Simulation summary

Fe4CoGe2 (R-3m, #166) by DFT-r2SCAN -> a 4.052 angstrom, c-axis lattice parameter 17.92 angstrom
pyrite-type RuO2, Ag on the Ru site, substitution level 1/8 by DFT-r2SCAN -> a 4.882 angstrom, doped-site bond distance d_avg, averaged over the 6 nearest neighbours 2.186 angstrom, relative change in volume per atom 2.679 %
SrCaPtAu (F-43m) by DFT-r2SCAN -> a 7.288 angstrom, crystallographic density Dx 8.918 g/cc, mean nearest-neighbour distance 3.156 angstrom, smallest interatomic separation 3.156 angstrom
Na2PbMnBr6 (R3), I substituting for Br (site 1 of 2), 1 in 18 by DFT-HSE06 -> a 7.373 angstrom, c-axis lattice parameter 19.85 angstrom, doped-site bond distance d_avg, averaged over the 4 nearest neighbours 3.112 angstrom, relative change in volume per atom 1.279 %
Ba2SrTi3O9 (Cm), Ca substituting for Ba, 1 in 4 by DFT-PBEsol -> a 5.601 angstrom, lattice parameter b 16.74 angstrom, c-axis lattice parameter 3.910 angstrom, doped-site bond distance d_avg, averaged over the 12 nearest neighbours 2.782 angstrom, relative change in volume per atom -1.435 %
ScCu2Ga3 (P6/mmm, #191) by DFT-r2SCAN -> a 5.147 angstrom, c-axis lattice parameter 4.003 angstrom, crystallographic density Dx 6.893 g/cc, mean nearest-neighbour distance 2.573 angstrom, average distance from Ga to its 8 nearest neighbors 2.533 angstrom
scheelite-type BaWO4, Ru on the W site, dopant: Ru, 25% by DFT-HSE06 -> a 5.637 angstrom, c-axis lattice parameter 12.79 angstrom, doped-site bond distance d_avg, averaged over the 4 nearest neighbours 1.758 angstrom, relative change in volume per atom -0.225 %
GeS2 (P4_2/nmc, #137), Se on the Ge site, substitution level 1/8 by r2SCAN+D3(BJ) -> a 3.455 angstrom, c-axis lattice parameter 11.47 angstrom, doped-site bond distance d_avg, averaged over the 4 nearest neighbours 2.421 angstrom, relative change in volume per atom 1.960 %
Co2ZnSn4 (R-3m, #166) by DFT-r2SCAN -> a 4.215 angstrom, c-axis lattice parameter 26.00 angstrom, crystallographic density Dx 8.194 g/cc, mean nearest-neighbour distance 2.565 angstrom, smallest interatomic separation 2.495 angstrom
La4Bi3Te (I4/mmm, #139), Ge on the Bi site (site 1 of 2), substitution level 1/12 by DFT-r2SCAN -> a 6.598 angstrom, c-axis lattice parameter 13.21 angstrom, doped-site bond distance d_avg, averaged over the 6 nearest neighbours 3.153 angstrom, relative change in volume per atom -0.859 %
double perovskite MgLa2TiO6, Sc on the La site, substitution level 1/8 by DFT-PBEsol -> a 5.476 angstrom, lattice parameter b 5.572 angstrom, c-axis lattice parameter 9.513 angstrom, doped-site bond distance d_avg, averaged over the 8 nearest neighbours 2.420 angstrom, relative change in volume per atom -1.315 %
zinc-blende InP by DFT-r2SCAN -> a 5.905 angstrom, crystallographic density Dx 4.704 g/cc, mean nearest-neighbour distance 2.557 angstrom, average distance from P to its 4 nearest neighbors 2.557 angstrom; vs observed: a = 5.87 Å (300 K), density 4.787 g/cm³ (300 K)
ordered In0.6Ga0.4P (I-4m2, #119), Te on the P site (next to 2 Ga and 2 In), dopant: Te, 20% by DFT-r2SCAN -> a 4.181 angstrom, c-axis lattice parameter 29.59 angstrom, doped-site bond distance d_avg, averaged over the 4 nearest neighbours 2.821 angstrom, relative change in volume per atom 10.36 %
Ni9Si2Sb (P4/mmm), Co substituting for Ni (site 2 of 4), 5.56% Co by DFT-r2SCAN -> a 3.559 angstrom, c-axis lattice parameter 10.52 angstrom, doped-site bond distance d_avg, averaged over the 12 nearest neighbours 2.460 angstrom, relative change in volume per atom -0.140 %
ordered PbCdS1.5Se0.5 (R-3m, #166), Sb on the Se site, substitution level 1/4 by DFT-r2SCAN -> a 4.066 angstrom, c-axis lattice parameter 40.26 angstrom, doped-site bond distance d_avg, averaged over the 6 nearest neighbours 3.050 angstrom, relative change in volume per atom 0.481 %
MoSi2 (Pnma, #62), As on the Si site (10-fold site), substitution level 1/16 by DFT-r2SCAN -> a 6.094 angstrom, lattice parameter b 3.341 angstrom, c-axis lattice parameter 8.373 angstrom, doped-site bond distance d_avg, averaged over the 10 nearest neighbours 2.707 angstrom, relative change in volume per atom 0.916 %
HfTaN2 (P-3m1, #164), Sn on the Hf site, substitution level 1/9 by DFT-r2SCAN -> a 3.004 angstrom, c-axis lattice parameter 5.904 angstrom, doped-site bond distance d_avg, averaged over the 6 nearest neighbours 2.535 angstrom, relative change in volume per atom 1.685 %
TaSn3S8 (C2/m, #12), Cl on the S site (site 3 of 4), substitution level 1/24 by r2SCAN+D3(BJ) -> a 13.36 angstrom, lattice parameter b 3.596 angstrom, c-axis lattice parameter 12.93 angstrom, doped-site bond distance d_avg, averaged over the 3 nearest neighbours 2.768 angstrom, relative change in volume per atom 1.002 %
Cd6S4SeTe (P1, #1) by DFT-r2SCAN -> a 4.269 angstrom, lattice parameter b 7.378 angstrom, c-axis lattice parameter 11.28 angstrom
4H-SnS2, Se on the Sn site, dopant: Se, 25% by HSE06+D3 -> a 3.620 angstrom, c-axis lattice parameter 12.16 angstrom, doped-site bond distance d_avg, averaged over the 6 nearest neighbours 2.511 angstrom, relative change in volume per atom -1.594 %
defect chalcopyrite HgAl2S4 by DFT-r2SCAN -> a 5.580 angstrom, c-axis lattice parameter 10.23 angstrom; vs observed: a = 5.477 Å (tetragonal, chalcopyrite type)
ScSbTe (I4/mmm), Br substituting for Te, 1 in 10 by DFT-r2SCAN -> a 4.186 angstrom, c-axis lattice parameter 17.62 angstrom, doped-site bond distance d_avg, averaged over the 5 nearest neighbours 3.162 angstrom, relative change in volume per atom -0.243 %
fluorite-type NiSi2, Cr on the Ni site, substitution level 1/16 by DFT-r2SCAN -> a 5.380 angstrom, doped-site bond distance d_avg, averaged over the 8 nearest neighbours 2.322 angstrom, relative change in volume per atom 0.021 %
ordered Hf0.25Ti0.75O2 (Cm, #8) by DFT-r2SCAN -> a 10.55 angstrom, lattice parameter b 3.844 angstrom, c-axis lattice parameter 7.650 angstrom